{"formula": "B on Si's site with added H near the interface of SiO2 on Si(001)", "case": "7.8 Å into the Si from interface 1", "xc": "HISS", "remark": "one site in one model; shallow levels aren't counted", "stable charge state throughout the Si band gap [e]": 0.00}